When Ca(C) in carbon (Fd-3m, #227) (q = -2) is calculated with r2SCAN, the shortest Ca–C distance around Ca (×4) is 1.97 Å and the Ca–C stretching force constant for the 4 nearest C neighbors is 25.2 eV/Å².